Calculated properties

At the r2SCAN+rVV10 level, a surface N atom (bonded to Si, and to Mo of the adsorbate; accepting an H bond from N; 0.1 Å below the adsorbate-free surface's top heavy atom) beside the adsorbed product of the step N-H* + MoF6 → N-MoF5* + HF on NH2/NH-terminated β-Si3N4(0001) with 6.0 NH2 nm⁻² and 6.0 NH nm⁻² (at a coverage of 0.67/nm²) (remark: the product may have lower forms) shows a bond length N-Si of 1.71 Å, a bond length N-Mo (to the adsorbate) of 1.77 Å and a hydrogen-bond length from H to its acceptor (accepted from N) of 1.80 Å.

At the PBEsol at r2SCAN's lattice level, a N dopant on an O site (N_O) in zircon-type hafnium silicate (Cs-symmetric defect, net charge 0) shows a bond length N-Si (at the defect) of 1.707 Å.